Calculated properties

TiSn3S7Se (R3m), +2% uniaxial strain along [0001], other dimensions held by PET-MAD-S 1.6 (machine-learned potential) → strain energy per atom 2.726 meV atom⁻¹, applied uniaxial stress (σ > 0 for tension) 1.864 GPa
rhombohedral ordered In₀.₇₅Al₀.₂₅P (#166), +3% strain along [0001], no Poisson relaxation by PET-OMat-S (machine-learned potential) → strain energy per atom 6.492 meV atom⁻¹, applied uniaxial stress (σ > 0 for tension) 3.433 GPa
Pt3Cu4 (R3m), -2% biaxial strain in the (0001) plane by MEAM (force field) → strain energy per atom 10.91 meV atom⁻¹, average in-plane stress (tensile positive) -6.753 GPa
monoclinic Pb₅SnS₅Se (#6), +2% strain along [100], no Poisson relaxation by r2SCAN → strain energy per atom 2.039 meV atom⁻¹, applied uniaxial stress (σ > 0 for tension) 1.175 GPa